First-principles data

the reaction NH3* → NH2* + H* on Mo(110) precovered with 2.7 CH2CHCH2 per nm², 1.12 nm² cell / harmonic transition-state theory on r²SCAN+rVV10//rev-vdW-DF2 (remark: the same calculation in rev-vdW-DF2 missed its lab check on clean surfaces' barriers; the barrier may be too high, as the path starts above the reactants' lowest state) / log10 of the forward rate constant in s⁻¹ (200 °C) 5.0 / log10 of the forward rate constant in s⁻¹ (300 °C) 6.3 / log10 of the forward rate constant in s⁻¹ (400 °C) 7.2 / log10 of the backward rate constant in s⁻¹ (300 °C, per site at unit coverages) -3.2
Ir (#225), isolated 0.68 nm thick (110) slab, thickness 5 ML, temperature 300 K, current direction [001] / RPBE on rescaled r²SCAN geometries (remark: not checked against measurements; functionals differ widely on its moments) / ballistic conductance per width 12.5 G₀/nm / ballistic conductance per cross-sectional area 1.41 ×10¹⁵ S/m² / ratio to the bulk's ballistic conductance per area 0.703 / ratio to the bulk's conductivity (at the same constant relaxation time) 0.347 / share of the ballistic conductance in the majority spin channel 51 %